When gaseous MoO2Cl2(NMe3) (name: dichlorodioxo(trimethylamine)molybdenum) is calculated with binary-encounter-Bethe (BEB) theory on G0W0 levels//ωB97X-D3(BJ) (remark: not checked against measurements), the total electron-impact ionization cross section at 12 eV is 0.435 Å², the total electron-impact ionization cross section at 15 eV is 2.83 Å², the total electron-impact ionization cross section at 20 eV is 8.43 Å², the total electron-impact ionization cross section at 30 eV is 16.5 Å², the total electron-impact ionization cross section at 50 eV is 23.5 Å² and the total electron-impact ionization cross section at 70 eV is 25.2 Å².
When substitutional S on the Ni site at the coincidence-site-lattice interface between Si-terminated NiSi2(111) and N-terminated TiN(111) (most stable site, one solute atom per 0.88 nm², matched at 7:12 surface cells, rotated by 10.9°, TiN strained by -2.8% and -2.8%) is calculated with r2SCAN (remark: an idealized interface, with no sites tried inside the TiN), the shortest S-Si distance from the solute is 2.25 Å, the shortest S-N distance from the solute is 2.95 Å, the Bader charge of the S solute is -1.38 e and the Voronoi volume of the S solute is 16.8 Å³.
When an O atom (bonded to 3 In and 1 Ga; 3.20 Å from the defect) at interstitial H (charge +1; as a hydroxyl; nearest metals In at 2.5 Å, In at 2.5 Å, In at 2.7 Å, Ga at 2.7 Å and Ga at 2.7 Å) in amorphous In-Ga oxide (In:Ga = 1:2) is calculated with HSE06 on r2SCAN geometries (remark: such values missed their lab check; a learned potential made the glass), the quadrupole coupling C_Q of ¹⁷O is -1.68 MHz.
We ran LAK on r2SCAN geometries on an O atom (bonded to 2 In and 1 Zn; to 3 In and 1 Zn without the defect; 3.45 Å from the defect) at an O vacancy holding two H (charge +2; as one H on metal and a hydroxyl; the missing O was bonded to 4 In; nearest metals In at 1.9 Å, In at 2.4 Å, In at 2.5 Å, In at 2.9 Å and Zn at 3.5 Å) in amorphous InZnO_x (In/Zn = 2/1) (remark: such values missed their lab check; a learned potential made the glass) and found that its quadrupole coupling C_Q of ¹⁷O is 3.25 MHz.